At the GAM level, B3N2P (I-4m2) (+1.5% biaxial strain in the (110) plane) shows a volume of 7.9 Å³/atom.